First-principles data

ordered Ba0.5Sr0.5Ga2O4 [Imm2] by HSE06 → calculated maximum gap around the Fermi energy 4.932 eV, calculated E_gap (HOMO-LUMO) 4.932 eV
ordered HfSn0.5Ge0.5O4 [I-4m2] by HSE06 → calculated VBM–CBM gap 5.12 eV
ZnTe(010) surface [Pmmn], 6.6 Å film by BEEF-vdW → ionisation energy 5.51 eV; vs experiment: ZnTe (F-43m): ionisation energy = 5.79 eV
In2S3 [P-1], Se-on-S substitution (Se_{S}) (site 1 of 3), 1 in 18 by TASK → calculated maximum gap around the Fermi energy 2.386 eV, calculated E_gap (HOMO-LUMO) 2.386 eV; vs experiment: undoped In2S3 (β, I41/amd): band gap = 2.1 eV (indirect)